With r2SCAN+rVV10, we obtain for the removal of one surface atom as SiCl2(g) on Si(111)-Cl surface with 10.4 nm⁻² of additional adsorbed Cl on top of one Cl per top Si atom (1.15 nm^2 surface supercell) (remark: not checked against measurements; a rebuilt layer, which a real surface needn't reach; an upper bound) an E_removal (easiest site found, any ligands from the surface) of 3.56 eV. With HSE06//r2SCAN+rVV10, we obtain for the removal of one surface atom as GeBr(g) on Si0.5Ge0.5(100)-(2×1), with one H on each dimer atom, after replacing 4.9 H per nm² by Br (1.23 nm² cell) (remark: not checked against measurements; an upper bound; one random arrangement of the alloy) an E_removal (easiest site found, any ligands from the surface) of 4.80 eV.